Calculated properties

Ti1.5V2.5O7 in P1, configurationally random alloy | r2SCAN+U | volume: 10.4 Å³ per atom
Cu2Cd0.667Mg0.333SiSe4 in Pmn21, configurationally random alloy | r2SCAN | volume: 22.3 Å³ per atom